Simulation summary

At the r²SCAN level, Ag₂BeGeSe₄ (103) (space group I4̄) (top layer Se, then Ge and, on the other side, top layer Ag, then Se and Ag) shows an average surface energy of 0.45 J m-2 and an average isotropic surface stress (positive = tensile) of 0.5 N/m. According to r²SCAN+rVV10, RbCaBr₃ (010) (space group Pnma) (top layer Br, then Ca, from the bulk band edges) has a VBM depth below vacuum of 7.0 eV. At the r²SCAN+rVV10 level, Ag₂Ti₂P₂S₁₁ (101) (space group Pnma) (top layer 2 S, then AgS) shows an energy of occupied surface states above the valence band maximum of 0.24 eV and a scalar surface stress ½ Tr f (positive if tensile) of 0.1 N/m. At the r²SCAN+rVV10 level, La₂CuScTe₅ (010) (space group Cmc2₁) (top layer Te, then ScTe) shows a surface energy per unit area of 0.5 J m-2.